Calculated properties

Calculations on C15 RbBi₂ with PET-OMAD-S (machine-learned potential) yield a formation energy from the elements of -0.33 eV per atom.
Calculations on Cs₂SrSnCl₆ (P4/mmm) with DFT-PBEsol yield a formation energy from the elements of -1.90 eV per atom.
With vdW-DF-cx, we obtain for NiAg₂Cu₄ (I4mm) a formation energy from the elements of 0.07 eV per atom.
With SevenNet-0 (machine-learned potential), we obtain for HfSn2SiO8 (P3m1) a formation energy from the elements of -2.16 eV per atom.
With SevenNet-0 (machine-learned potential), we obtain for Nb₆PtPd (P4/mmm) a formation energy from the elements of -0.20 eV per atom.
Calculations on CuBS2 (R3m) with DFT-PBE yield a formation energy from the elements of -0.12 eV per atom.
Calculations on Y₃Fe₄Al₇ (Immm) with DFT-PBE yield a formation energy from the elements of -0.34 eV per atom.
With DFT (LDA), we obtain for In₄Ga₂P₃As₃ (Cm) (remark: doubtful: it includes the strain energy of another functional's geometry) a formation energy from the elements of -0.23 eV per atom.